Within r2SCAN+rVV10, the reaction Si-C + NH3 → Si-NH2 + H-C of one molecule with one Si-C bond in amorphous SiCN:H with a hydrogen content of 39 at.% (simulation cell Si<sub>36</sub>N<sub>22</sub>C<sub>28</sub>H<sub>54</sub>) (at the saddle point for cleavage of one 1.96 Å bond selected for a low-lying TS, attacked Si coordinated to 1 N and 3 C, departing C to 1 H and 3 Si at 102°, 111° and 121° relative to that bond) (remark: the glass is a bond-switching model) is found to have an imaginary wavenumber with the rest of the glass held still of 141 cm-1, a distance from the attacked Si to the leaving C of 3.01 Å, a distance from the attacked Si to the molecule's N of 1.89 Å, a distance from the molecule's N to the transferred H of 1.03 Å and a distance from the leaving C to the transferred H of 2.03 Å. Within r2SCAN+rVV10, the reaction Si-C + NH3 → Si-NH2 + H-C of one molecule with one Si-C bond in hydrogenated amorphous silicon carbonitride (SiCN:H) with 21% H (modelled as Si46N32C26H28) (at one 1.91 Å bond picked as typical, with the attacked Si bonded to 2 N and 2 C, and the leaving C to 4 Si at angles of 98°, 118° and 137° to the bond, at the transition state) (remark: the glass is a bond-switching model) is found to have an imaginary wavenumber with the rest of the glass held still of 579 cm-1, a distance from the attacked Si to the leaving C of 2.47 Å, a distance from the attacked Si to the molecule's N of 1.84 Å, a distance from the molecule's N to the transferred H of 1.45 Å and a distance from the leaving C to the transferred H of 1.16 Å. The reaction Si-O + NH3 → Si-NH2 + H-O of one molecule with one Si-O bond in low-k organosilicate glass (SiCOH) with a 2:3 CH3:Si ratio (Si<sub>27</sub>C<sub>18</sub>O<sub>45</sub>H<sub>54</sub> supercell) (at the top of the barrier, where Si bonded to 3 O and 1 C is attacked and O bonded to 2 Si (bond angle 130°) leaves, for one 1.64 Å bond chosen for a low TS) was studied in r2SCAN+rVV10 (remark: the glass is a bond-switching model), where its imaginary wavenumber with the rest of the glass held still equals 86 cm-1, its distance from the attacked Si to the leaving O equals 2.37 Å, its distance from the attacked Si to the molecule's N equals 1.86 Å, its distance from the molecule's N to the transferred H equals 1.05 Å and its distance from the leaving O to the transferred H equals 1.67 Å.